r2SCANh predicts that Ga substituting for Ge in Bi2Ge3O9 (space group P63/m) (1 in 6) has a calculated electronic gap between occupied and empty levels of 0.000 eV.

DFT (PBEsol) predicts that molybdenum incorporated on the vanadium sublattice ($\mathrm{Mo_{V}}$) in HfV$_{6}$Ge$_{6}$ (space group P6/mmm) (1 in 18) has a calculated electronic gap between occupied and empty levels of 0.000 eV.

hybrid DFT (HSE06) gives arsenic incorporated on the bismuth sublattice ($\mathrm{As_{Bi}}$) in MgBi$_{2}$O$_{6}$ (space group P4$_{2}$/mnm) (25% As) a calculated electronic gap between occupied and empty levels of 1.192 eV.

hybrid DFT (HSE06) predicts that aluminum incorporated on the tin sublattice ($\mathrm{Al_{Sn}}$) (site 3 of 3) in SrSn$_{5}$Te$_{6}$ (space group C2/m) (1 in 15) has a calculated electronic gap between occupied and empty levels of 0.000 eV.

SCAN0 gives copper incorporated on the zinc sublattice ($\mathrm{Cu_{Zn}}$) in NaZnSeH (space group R$\bar{3}$m) (1 in 8) a calculated electronic gap between occupied and empty levels of 2.134 eV, a total spin moment m$_{s}$ of the cell of 1 μB and a largest local magnetic moment (spin contribution) of 0.534 μB.

DFT (r2SCAN) gives antimony incorporated on the selenium sublattice ($\mathrm{Sb_{Se}}$) in ordered Sn$_{0.5}$Ge$_{0.5}$Se$_{0.5}$Te$_{0.5}$ (space group Cm) (1 in 9) a calculated electronic gap between occupied and empty levels of 0.000 eV.

DFT (r2SCAN) gives gallium incorporated on the silicon sublattice ($\mathrm{Ga_{Si}}$) (site 4 of 8) in SnGeSi$_{4}$ (space group Pm) (1 in 16) a calculated electronic gap between occupied and empty levels of 0.000 eV.

DFT (r2SCAN) predicts that BaAlSiF (space group P4/nmm) has a calculated electronic gap between occupied and empty levels of 0.000 eV.

evGW0@r2SCAN gives bismuth incorporated on the tin sublattice ($\mathrm{Bi_{Sn}}$) in Na$_{2}$CoSnO$_{4}$ (space group P2/m) (1 in 4) a calculated electronic gap between occupied and empty levels of 1.122 eV.

DFT (PBEsol) gives barium incorporated on the potassium sublattice ($\mathrm{Ba_{K}}$) in K$_{3}$Ir$_{2}$O$_{6}$ (space group R$\bar{3}$) (1 in 12) a calculated electronic gap between occupied and empty levels of 0.000 eV.

hybrid DFT (HSE06) predicts that silver incorporated on the tungsten sublattice ($\mathrm{Ag_{W}}$) in hexagonal tungsten trioxide (space group P6/mmm) (16.7% Ag) (remark: doubtful: a hybrid seldom loses a moment, so this one has probably kept a false state from its start) has a calculated electronic gap between occupied and empty levels of 0.000 eV, a total spin moment m$_{s}$ of the cell of 0.000 μB and a largest local magnetic moment (spin contribution) of 0.167 μB.

LDA+U+SOC predicts that chalcopyrite copper indium telluride has a calculated electronic gap between occupied and empty levels of 0.000 eV.

hybrid DFT (HSE06) predicts that a neutral Si vacancy (next to 4 Ge) in Si6CGe5 (space group C222) (24-atom cell) has a calculated electronic gap between occupied and empty levels of 0.000 eV.

DFT (PBEsol) gives As substituting for Bi in Y4Sb3Bi (space group Pm-3m) (1 in 4) a calculated electronic gap between occupied and empty levels of 0.000 eV.

r2SCAN+rVV10 gives lead incorporated on the gallium sublattice ($\mathrm{Pb_{Ga}}$) in ordered Ga$_{0.25}$Al$_{0.75}$P$_{0.5}$Sb$_{0.5}$ (space group Amm2) (1 in 4) a calculated electronic gap between occupied and empty levels of 0.000 eV.

WC predicts that Zn substituting for Ti in cubic TiS2 (space group Fd-3m) (1 in 16) has a calculated electronic gap between occupied and empty levels of 0.000 eV.